With DFT-r2SCAN, we obtain for tetragonal KTcS₄ [I4₁/a, No. 88] a formation energy per atom of -0.6 eV per atom.